GdPt2In, (10-10)-oriented slab, thickness t ≈ 8 Å; DFT (r2SCAN); computed Eg: 0.00 eV
ordered Zr0.5Ti0.5Te3 [P-1]; HSEsol; DOS within ~0.4 eV of EF: 0.235 states/eV per atom
Ca4GeTe4S [I4]; DFT (PBEsol); mh* (harmonic average over directions): 0.639 m₀; median energy of optical excitations: 3.980 eV; ΔH_mix relative to Ca4GeS5 (I4) and Ca4GeTe5 (I4): 25.81 meV per atom
RaPtBr2Cl4 [C2]; mBEEF; volume: 30.6 Å3/atom
LiTa3O8 [P21/c]; r²SCAN+rVV10; formation energy per atom: -3.08 eV per atom
KCrSeTe(11-20) surface [R3m], thickness t = 5.9 Å; DFT (r2SCAN); electron work function: 3.77 eV
MgZnSe2 [Pm]; hybrid DFT (HSE06); volume: 24.7 Å3/atom
Zn8SSe7 [R3m], neutral Zn interstitial, 48-atom cell; HISS; computed width of the largest electronic gap close to EF: 1.709 eV; computed energy gap between occupied and unoccupied states: 1.157 eV
TaSnSe4 [C2/m], sheet, 1 layer; DFT (LDA); DOS within ~0.2 eV of EF: 0.443 states/eV per atom
Sr2TiPtO6(100) surface [I4/m], thickness t = 8.2 Å; HISS; valence band maximum below the vacuum level: 7.04 eV
ScRu2P2(100) surface [I4/mmm], thickness t = 6.0 Å; DFT (r2SCAN); electron work function: 4.49 eV
KFeAgF6 [C2], neutral F vacancy (site 2 of 3), 27-atom cell; HISS; computed width of the largest electronic gap close to EF: 2.984 eV; computed energy gap between occupied and unoccupied states: 2.984 eV; total magnetization of the cell: 13 μB; highest spin magnetic moment among all atomic sites: 4.261 μB